| Compound | Space group | Method | Result |
|---|---|---|---|
| rhombohedral BaMgTe$_{2}$ | R-3m | a learned potential, on slabs that it relaxed and DFT didn't | ⟨γ⟩_Wulff (MLIP-relaxed slabs, not DFT-relaxed) 0.34 J/m²; percentage area of the dominant form in the equilibrium habit, from slabs optimised with a machine-learned interatomic potential and not DFT 98 %; equilibrium morphology flatness from MLFF-optimised slabs without DFT re-optimisation 1; elongation of the Wulff construction from slabs optimized with a machine learning interatomic potential but not with DFT 1.01; equilibrium morphology sphericity (slabs optimised by ML potential, not by DFT) 0.81 |
| Li5AlO4 | Pbca | DD-r2SCANH | computed band gap 8.86 eV |